Relaxed structures from a DFT study of C on P's site at the P core of the 30° Shockley partial in GaP (F-43m)

They can include metastable forms and reference structures, such as a clean host or a free molecule. Learned potentials proposed many of the starting structures, and made any amorphous part.

The defect in the dipole's cell (CGa288P287, charge -1), relaxed in r2SCAN:
576
Lattice="20.6184 -18.908 0.9328 19.5518 18.908 -0.8187 0 0 15.4207" pbc="T T T"
P 12.016 9.047 -0.344
Ga 27.607 9.884 -0.295
P 16.532 5.895 -0.175
Ga 25.441 6.688 -0.198
P 18.743 9.034 -0.157
P 25.412 9.043 -0.202
Ga 14.262 9.825 -0.223
Ga 20.973 9.821 -0.153
P 14.288 12.191 -0.198
Ga 23.198 12.97 -0.162
P 21.068 2.745 -0.067
Ga 16.591 3.538 -0.111
Ga 23.285 3.536 -0.092
P 23.224 5.895 -0.145
Ga 18.765 6.677 -0.144
P 20.976 12.176 -0.117
Ga 16.533 12.97 -0.126
P 23.291 15.32 -0.105
Ga 14.61 0.39 0.049
Ga 21.174 0.386 0.044
P 16.6 15.331 -0.042
Ga 18.847 16.127 -0.018
P 12.456 -0.447 0.133
Ga 25.826 -2.744 0.229
Ga 12.434 -2.815 0.256
P 28.168 -6.669 0.388
P 10.282 -3.743 0.415
P 30.428 -3.447 0.388
Ga 6.023 -2.926 0.403
P 8.04 -6.681 0.53
Ga 10.295 -6.05 0.457
Ga 30.409 -5.834 0.48
Ga 32.699 -2.7 0.826
P 5.927 -0.494 0.786
Ga 3.798 0.383 0.917
P 39.649 -0.41 1.058
Ga 37.447 0.393 1.118
P 32.87 -0.353 1.229
P 4.074 2.747 1.154
Ga 6.333 3.54 1.223
P 6.386 5.904 1.322
Ga 33.165 3.605 1.44
P 33.199 5.954 1.476
Ga 8.639 6.661 1.5
P 9.21 -0.621 1.611
P 10.982 2.694 1.624
P 30.952 2.891 1.608
Ga 28.753 6.752 1.604
P 28.73 9.101 1.616
Ga 10.895 9.861 1.559
Ga 13.207 3.527 1.732
P 13.161 5.891 1.658
P 26.558 5.909 1.721
Ga 15.399 6.678 1.738
P 15.388 9.04 1.717
Ga 24.303 9.824 1.735
P 17.719 2.745 1.84
P 24.404 2.75 1.838
Ga 19.944 3.531 1.849
Ga 26.614 3.547 1.775
P 19.883 5.889 1.792
Ga 22.108 6.675 1.783
P 22.082 9.032 1.773
Ga 17.626 9.822 1.768
P 17.644 12.184 1.803
P 24.301 12.176 1.758
Ga 19.879 12.971 1.818
Ga 22.202 16.12 1.849
P 28.888 -0.388 1.882
Ga 24.532 0.391 1.936
P 19.955 15.331 1.89
P 15.638 -0.402 2.03
P 22.319 -0.402 1.972
Ga 11.29 0.365 1.987
Ga 17.85 0.389 1.99
P 18.015 -16.145 2.12
Ga 20.241 -15.35 2.088
P 20.227 -3.544 2.106
Ga 15.75 -2.762 2.124
Ga 22.452 -2.76 2.109
P 20.299 -12.987 2.164
Ga 15.863 -12.182 2.221
Ga 22.531 -12.204 2.175
P 15.866 -9.826 2.245
P 22.551 -9.839 2.203
Ga 24.786 -9.054 2.246
Ga 18.086 -9.045 2.203
P 18.063 -6.686 2.186
P 24.777 -6.69 2.22
Ga 20.286 -5.904 2.171
P 13.539 -3.56 2.203
P 26.973 -3.534 2.198
Ga 29.206 -2.707 2.239
Ga 30.941 0.633 2.241
Ga 13.6 -5.919 2.26
Ga 27.014 -5.896 2.289
Ga 9.18 -2.914 2.305
P 29.28 -9.864 2.392
Ga 11.412 -9.069 2.37
P 11.397 -6.723 2.397
P 31.535 -6.666 2.443
Ga 6.971 -5.947 2.502
P 6.958 -3.603 2.487
Ga 7.205 0.355 2.6
Ga 33.789 -5.91 2.652
P 33.844 -3.547 2.736
Ga 36.113 -2.778 2.827
P 2.748 -0.416 2.853
Ga 0.551 0.394 2.913
P 36.342 -0.418 3.028
Ga 34.149 0.363 3.126
P 7.496 2.688 3.13
P 34.25 2.755 3.326
Ga 32.094 6.725 3.424
Ga 9.77 3.436 3.475
Ga 29.884 3.706 3.545
P 9.772 5.831 3.459
P 29.852 6.031 3.534
P 12.016 9.043 3.512
Ga 12.01 6.662 3.561
Ga 14.259 9.828 3.633
Ga 27.631 9.844 3.575
P 14.346 2.74 3.702
P 27.726 2.762 3.696
Ga 16.583 3.528 3.748
P 16.526 5.888 3.682
P 23.228 5.892 3.709
Ga 18.76 6.672 3.713
Ga 25.446 6.688 3.656
P 18.742 9.033 3.699
P 25.416 9.043 3.653
Ga 20.972 9.82 3.704
P 14.283 12.197 3.66
P 20.986 12.18 3.736
Ga 16.529 12.971 3.733
Ga 23.215 12.966 3.703
Ga 27.801 0.379 3.825
P 21.072 2.744 3.786
Ga 23.287 3.534 3.761
P 16.593 15.332 3.819
P 23.267 15.329 3.774
Ga 18.841 16.126 3.833
P 18.996 -0.403 3.909
P 25.604 -0.402 3.903
Ga 14.463 0.388 3.93
Ga 21.204 0.387 3.89
P 21.341 -16.144 4.009
Ga 23.583 -15.355 4.016
P 16.885 -3.548 4.05
Ga 19.101 -2.761 4.022
P 12.221 -0.42 4.036
Ga 16.907 -15.35 4.065
P 16.962 -12.984 4.133
P 23.645 -12.989 4.104
Ga 19.185 -12.198 4.1
P 19.198 -9.834 4.128
Ga 21.427 -9.052 4.126
P 21.409 -6.69 4.108
Ga 16.946 -5.907 4.115
Ga 23.64 -5.908 4.133
P 23.584 -3.549 4.06
Ga 12.427 -2.776 4.134
Ga 25.814 -2.753 4.092
Ga 25.885 -12.202 4.171
P 25.916 -9.833 4.188
Ga 14.754 -9.049 4.183
P 14.732 -6.695 4.172
P 28.172 -6.666 4.243
P 30.444 -3.442 4.239
P 12.542 -9.842 4.265
Ga 28.16 -9.045 4.293
Ga 10.256 -5.903 4.316
Ga 30.415 -5.831 4.333
P 10.213 -3.515 4.328
P 8.057 -6.714 4.427
Ga 5.946 -2.8 4.496
P 6.194 -0.43 4.625
Ga 32.737 -2.73 4.67
Ga 3.951 0.384 4.746
Ga 31.01 0.632 4.723
P 39.591 -0.411 4.929
Ga 37.39 0.395 5
P 4.094 2.751 5.001
P 33.06 -0.409 5.074
Ga 6.351 3.52 5.055
P 6.396 5.892 5.163
Ga 33.186 3.611 5.277
P 33.206 5.959 5.333
Ga 8.643 6.659 5.348
P 30.986 2.88 5.425
Ga 10.895 9.862 5.413
P 10.938 2.669 5.504
P 13.148 5.874 5.518
Ga 28.752 6.745 5.49
P 28.738 9.086 5.496
Ga 13.187 3.503 5.598
Ga 26.605 3.549 5.612
P 19.885 5.888 5.646
P 26.553 5.909 5.579
Ga 15.391 6.668 5.594
Ga 22.109 6.672 5.636
P 15.383 9.033 5.57
P 22.079 9.028 5.629
Ga 17.623 9.816 5.623
Ga 24.302 9.811 5.593
P 24.291 12.164 5.627
P 29.064 -0.337 5.728
P 17.725 2.746 5.692
P 24.397 2.748 5.695
Ga 19.948 3.53 5.703
P 17.645 12.178 5.655
Ga 19.88 12.967 5.672
P 19.938 15.328 5.746
Ga 22.169 16.13 5.723
P 15.664 -0.407 5.829
P 22.296 -0.406 5.843
Ga 17.868 0.39 5.811
Ga 24.5 0.389 5.817
Ga 20.23 -15.347 5.945
P 18.002 -16.143 5.979
P 20.294 -12.984 6.02
Ga 22.526 -12.197 6.03
P 18.061 -6.685 6.047
Ga 20.284 -5.905 6.03
P 13.567 -3.567 6.043
P 20.22 -3.546 5.967
Ga 15.769 -2.766 5.971
Ga 22.445 -2.762 5.968
Ga 11.167 0.357 6.045
Ga 15.867 -12.178 6.076
P 15.866 -9.822 6.105
P 22.551 -9.833 6.057
Ga 18.086 -9.044 6.061
Ga 24.788 -9.047 6.104
P 24.784 -6.682 6.075
Ga 13.611 -5.926 6.103
Ga 27.024 -5.884 6.143
P 26.995 -3.516 6.05
Ga 29.235 -2.674 6.087
P 29.282 -9.865 6.244
Ga 11.416 -9.077 6.195
P 11.405 -6.731 6.192
P 31.533 -6.664 6.3
Ga 6.953 -5.965 6.382
Ga 9.151 -2.897 6.378
Ga 33.786 -5.907 6.517
P 6.941 -3.619 6.452
P 33.838 -3.543 6.613
Ga 36.106 -2.767 6.693
P 2.775 -0.405 6.651
Ga 0.572 0.397 6.724
Ga 7.082 0.397 6.686
P 36.277 -0.403 6.925
Ga 34.065 0.421 7.048
P 7.461 2.73 7.012
P 9.154 -0.604 7.068
P 34.239 2.786 7.192
Ga 9.753 3.458 7.348
P 9.765 5.845 7.317
Ga 32.087 6.732 7.28
Ga 29.891 3.604 7.385
P 29.868 5.964 7.391
Ga 12.007 6.665 7.417
P 12.016 9.045 7.367
Ga 27.62 9.84 7.439
P 27.708 2.779 7.543
P 16.532 5.896 7.536
Ga 25.44 6.679 7.515
P 25.41 9.034 7.513
Ga 14.262 9.824 7.488
P 14.29 12.191 7.513
Ga 27.878 0.425 7.619
P 14.368 2.74 7.556
P 21.067 2.742 7.644
Ga 16.593 3.538 7.6
Ga 23.285 3.532 7.619
P 23.222 5.89 7.567
Ga 18.764 6.675 7.568
P 18.741 9.033 7.555
Ga 20.97 9.817 7.562
P 20.975 12.175 7.596
Ga 16.536 12.97 7.586
Ga 23.2 12.956 7.574
P 23.222 15.315 7.642
P 25.663 -0.39 7.73
P 16.609 15.331 7.671
Ga 18.859 16.128 7.701
P 18.959 -0.401 7.773
Ga 14.618 0.393 7.763
Ga 21.174 0.384 7.755
P 21.345 -16.143 7.856
Ga 23.586 -15.351 7.865
Ga 16.907 -15.346 7.927
P 16.872 -3.543 7.917
P 23.592 -3.542 7.912
Ga 19.09 -2.759 7.883
Ga 25.825 -2.744 7.939
P 12.466 -0.446 7.852
P 16.962 -12.982 7.99
P 23.646 -12.987 7.953
Ga 19.186 -12.197 7.957
Ga 25.892 -12.216 8.019
P 19.201 -9.834 7.983
P 25.917 -9.843 8.041
Ga 21.429 -9.05 7.983
Ga 14.743 -9.046 8.042
P 14.718 -6.688 8.035
P 21.414 -6.688 7.963
Ga 16.935 -5.903 7.974
Ga 23.645 -5.903 7.986
Ga 12.482 -2.815 7.991
P 12.522 -9.821 8.126
Ga 28.159 -9.051 8.147
P 28.169 -6.67 8.098
P 30.429 -3.447 8.098
Ga 10.313 -6.061 8.164
Ga 30.409 -5.834 8.191
P 10.338 -3.748 8.171
P 8.066 -6.731 8.287
Ga 5.876 -2.801 8.436
Ga 32.701 -2.7 8.535
P 5.915 -0.42 8.543
Ga 3.768 0.413 8.644
P 39.655 -0.409 8.773
Ga 37.451 0.392 8.829
P 32.871 -0.353 8.938
P 4.062 2.765 8.867
Ga 6.333 3.528 8.935
P 6.386 5.896 9.032
Ga 33.166 3.605 9.151
P 33.2 5.954 9.188
Ga 8.638 6.658 9.212
P 9.21 -0.623 9.333
P 10.98 2.691 9.337
P 30.953 2.891 9.319
Ga 28.753 6.753 9.329
Ga 10.894 9.859 9.269
Ga 13.206 3.526 9.444
P 13.159 5.89 9.369
P 26.558 5.91 9.436
Ga 15.399 6.677 9.45
P 15.387 9.04 9.428
P 28.731 9.102 9.359
Ga 26.614 3.548 9.488
P 19.884 5.889 9.504
Ga 22.109 6.676 9.495
P 22.082 9.033 9.485
Ga 17.626 9.822 9.481
Ga 24.304 9.824 9.45
P 17.644 12.184 9.515
P 24.302 12.177 9.485
Ga 19.879 12.971 9.537
P 28.887 -0.388 9.592
Ga 24.532 0.392 9.647
P 17.72 2.746 9.552
P 24.405 2.751 9.551
Ga 19.944 3.531 9.56
P 19.952 15.331 9.622
Ga 22.198 16.122 9.622
P 15.642 -0.402 9.745
P 22.32 -0.402 9.683
Ga 11.293 0.363 9.707
Ga 17.852 0.39 9.702
P 18.016 -16.145 9.831
Ga 20.24 -15.35 9.801
P 20.228 -3.544 9.817
Ga 15.756 -2.762 9.849
Ga 22.452 -2.759 9.819
P 20.299 -12.987 9.875
Ga 15.863 -12.182 9.932
Ga 22.531 -12.204 9.887
P 22.55 -9.839 9.913
Ga 18.086 -9.045 9.913
P 18.063 -6.686 9.898
P 24.777 -6.69 9.929
Ga 20.287 -5.904 9.882
P 13.547 -3.56 9.947
P 26.973 -3.534 9.908
Ga 29.206 -2.707 9.948
P 15.866 -9.826 9.956
Ga 24.786 -9.054 9.956
Ga 13.601 -5.919 9.976
Ga 27.014 -5.896 9.999
Ga 9.18 -2.919 10.038
Ga 30.942 0.632 9.95
P 29.279 -9.867 10.103
Ga 11.411 -9.065 10.086
P 11.396 -6.719 10.117
P 31.535 -6.667 10.153
Ga 6.97 -5.943 10.239
P 6.964 -3.599 10.34
Ga 33.789 -5.911 10.362
P 33.844 -3.548 10.445
Ga 7.212 0.354 10.372
Ga 36.113 -2.779 10.536
P 2.75 -0.414 10.581
Ga 0.551 0.394 10.633
P 36.343 -0.419 10.738
Ga 34.15 0.363 10.835
P 7.495 2.689 10.851
P 34.251 2.754 11.036
Ga 32.095 6.727 11.136
Ga 9.771 3.432 11.194
P 9.771 5.828 11.17
P 12.014 9.041 11.223
Ga 29.885 3.704 11.258
P 29.855 6.027 11.251
Ga 12.009 6.659 11.272
Ga 14.258 9.826 11.344
Ga 27.62 9.895 11.309
P 14.343 2.737 11.414
P 27.726 2.762 11.407
P 16.527 5.888 11.393
P 23.232 5.898 11.42
Ga 18.761 6.674 11.424
Ga 25.448 6.699 11.369
P 18.744 9.033 11.41
P 25.42 9.055 11.368
Ga 20.976 9.823 11.419
P 14.28 12.195 11.37
Ga 16.525 12.97 11.444
Ga 23.215 12.978 11.44
Ga 27.801 0.378 11.536
P 21.074 2.747 11.497
Ga 16.581 3.527 11.459
Ga 23.288 3.539 11.472
P 20.988 12.182 11.45
P 16.584 15.331 11.532
P 23.321 15.333 11.518
P 18.999 -0.402 11.621
P 25.604 -0.402 11.614
Ga 14.459 0.385 11.643
Ga 21.205 0.39 11.601
Ga 18.828 16.125 11.553
P 21.34 -16.144 11.723
Ga 23.581 -15.353 11.739
Ga 19.105 -2.76 11.736
Ga 16.907 -15.35 11.775
P 16.963 -12.985 11.843
P 23.644 -12.988 11.818
Ga 19.186 -12.198 11.811
P 19.199 -9.834 11.838
Ga 21.427 -9.052 11.838
P 21.409 -6.69 11.819
Ga 16.946 -5.907 11.827
Ga 23.641 -5.908 11.843
P 16.892 -3.549 11.768
P 23.585 -3.548 11.77
Ga 25.815 -2.753 11.802
P 12.218 -0.424 11.752
Ga 25.885 -12.203 11.88
P 25.916 -9.834 11.897
Ga 14.755 -9.049 11.895
P 14.732 -6.695 11.887
P 30.443 -3.443 11.948
Ga 12.383 -2.783 11.866
P 12.543 -9.84 11.979
Ga 28.16 -9.046 12.003
P 28.172 -6.666 11.952
Ga 10.236 -5.881 12.026
Ga 30.414 -5.832 12.043
P 10.158 -3.499 12.088
P 8.033 -6.658 12.188
Ga 32.736 -2.731 12.379
P 6.216 -0.476 12.386
Ga 31.01 0.629 12.432
Ga 6.076 -2.902 12.508
Ga 3.976 0.361 12.473
P 39.585 -0.412 12.643
Ga 37.387 0.395 12.711
P 4.101 2.738 12.713
P 33.061 -0.41 12.783
Ga 6.351 3.527 12.772
P 6.395 5.897 12.873
Ga 33.187 3.611 12.987
P 33.208 5.958 13.043
P 30.988 2.875 13.135
Ga 8.643 6.661 13.058
Ga 10.894 9.862 13.123
P 10.93 2.651 13.218
P 13.145 5.867 13.229
Ga 28.75 6.754 13.2
P 28.736 9.096 13.206
Ga 13.178 3.493 13.308
Ga 26.605 3.552 13.323
P 26.554 5.912 13.289
Ga 15.388 6.664 13.304
Ga 22.118 6.69 13.347
P 15.381 9.03 13.281
P 22.1 9.051 13.339
Ga 17.621 9.814 13.334
Ga 24.325 9.863 13.304
P 24.346 12.221 13.34
P 29.065 -0.338 13.438
P 17.727 2.749 13.402
P 24.398 2.751 13.406
Ga 19.951 3.537 13.413
P 19.892 5.897 13.357
P 17.641 12.176 13.366
Ga 19.875 12.965 13.383
Ga 22.169 16.108 13.434
P 15.664 -0.406 13.539
Ga 17.868 0.392 13.522
Ga 24.501 0.391 13.527
P 19.932 15.325 13.458
P 22.298 -0.405 13.554
P 18.002 -16.143 13.69
Ga 20.23 -15.348 13.659
P 20.294 -12.985 13.731
Ga 22.527 -12.198 13.745
Ga 20.285 -5.905 13.741
P 20.225 -3.545 13.678
Ga 15.762 -2.765 13.681
Ga 22.448 -2.761 13.678
Ga 15.869 -12.179 13.786
P 15.868 -9.823 13.815
P 22.551 -9.833 13.769
Ga 18.087 -9.044 13.772
Ga 24.788 -9.047 13.813
P 18.062 -6.686 13.758
P 24.784 -6.682 13.785
Ga 13.601 -5.926 13.814
P 13.559 -3.568 13.753
P 26.995 -3.517 13.76
Ga 29.235 -2.675 13.797
Ga 11.131 0.325 13.756
Ga 11.413 -9.065 13.905
P 11.393 -6.722 13.901
Ga 27.024 -5.884 13.853
P 29.281 -9.865 13.954
P 31.532 -6.664 14.01
Ga 6.949 -5.637 14.106
Ga 8.857 -2.992 14.122
Ga 33.784 -5.907 14.228
C 6.959 -3.621 14.154
P 33.831 -3.544 14.324
Ga 36.097 -2.767 14.404
P 2.768 -0.42 14.36
Ga 0.574 0.395 14.434
Ga 7.09 0.428 14.407
P 36.273 -0.403 14.635
P 7.466 2.752 14.727
P 9.121 -0.655 14.769
Ga 34.062 0.421 14.758
P 34.238 2.786 14.902
P 9.768 5.85 15.027
Ga 32.087 6.733 14.988
Ga 9.755 3.466 15.057
Ga 29.892 3.602 15.092
P 29.87 5.96 15.094
Ga 12.009 6.668 15.127
Ga 27.879 0.425 15.329
P 14.367 2.738 15.265
P 27.708 2.778 15.252
P 25.664 -0.39 15.44
P 18.96 -0.4 15.483
P 21.348 -16.145 15.567
Ga 23.593 -15.362 15.578
Ga 16.907 -15.346 15.638
P 16.873 -3.544 15.622
P 23.594 -3.542 15.623
Ga 19.091 -2.758 15.592
P 16.963 -12.982 15.701
P 23.649 -12.995 15.664
Ga 19.186 -12.197 15.668
Ga 25.89 -12.213 15.729
P 19.202 -9.834 15.694
Ga 21.43 -9.05 15.694
P 14.717 -6.689 15.742
P 21.415 -6.688 15.673
Ga 16.934 -5.904 15.683
Ga 23.646 -5.903 15.697
P 12.523 -9.82 15.832
P 25.917 -9.841 15.751
Ga 14.744 -9.047 15.751
Ga 28.159 -9.05 15.857
